When the hexagonal La$_3$CoGa$_3$Ge$_2$(10-10) surface [P-62m] (12.4 Å slab) is calculated with HSE06 hybrid DFT, the net moment is 0.13 μB/atom.